Cd₃Zn₃Hg₄S₆Te₄ in No. 8
functional: r2SCAN+SOC
remark: doubtful: it includes the strain energy of another functional's geometry
energy of mixing from Hg2Cd3S3Te2 and Hg2Zn3S3Te2 in the R3m structure: 1.513 meV/atom